* near-interface O_3≡Si• defect in the nitrided SiO₂/Si-strained Si₀.₇₅Ge₀.₂₅(110) stack, 6.1 Å into the amorphous SiO2 from interface 1, total charge 0, reaction: Si• + H2O → Si-OH + H: HISS (remark: one path at one site in one model; the bonds that change differ from those named; only one step of a longer route, starting from an intermediate; the products have a lower arrangement; not checked against measurements) relative energy of the final state (zero: separated neutral dangling bond and H₂O gas molecule) -0.64 eV